First-principles data

Nb2TaMo3W3 in Cm, monoclinic | PET-OMat-S (machine-learned potential) | compression modulus: 242 GPa
LaYCu2Si2 in P-3m1, trigonal | PET-OMat-S (machine-learned potential) | compression modulus: 87 GPa
Y6ZnSe5 in C2/m | GGA-PBEsol | compression modulus: 78 GPa
ordered Ba2HgAs0.5P1.5 in Cm, monoclinic | MACE-MPA-0 (machine-learned potential) | compression modulus: 37 GPa
Ca3Zn4 in Immm, orthorhombic | GGA-PBEsol | compression modulus: 37 GPa
Nb4GaC3 in P63/mmc, hexagonal | HSE06 hybrid DFT | compression modulus: 241 GPa
Li2CaBr4 in C2/m, monoclinic | GGA-PBEsol | compression modulus: 12 GPa
Cr2Pd3Pt5 in Pm, monoclinic | r2SCAN meta-GGA (remark: not the ground state) | compression modulus: 208 GPa
Zn3Al in P4/mmm, tetragonal | GGA-PBEsol | compression modulus: 87 GPa
ordered Rb0.5Na0.5MgP in P4mm, tetragonal | Hartree-Fock | compression modulus: 23 GPa
HfZrN2O in I4mm, tetragonal | MACE-MPA-0 (machine-learned potential) | compression modulus: 128 GPa
BaGa4Al3 in P4/mmm, tetragonal | HSE06 hybrid DFT | compression modulus: 56 GPa
FeNb2S6 in Cm, monoclinic | rVV10 | compression modulus: 51 GPa
Pd3PtCu2Al2 in Fmm2, orthorhombic | HSE06 hybrid DFT | compression modulus: 171 GPa
Ca4Ag2ZnGa in R-3m, rhombohedral | GGA-PBEsol | compression modulus: 42 GPa
Co3RuNi4Si4 in Pm | GGA-PBEsol | compression modulus: 228 GPa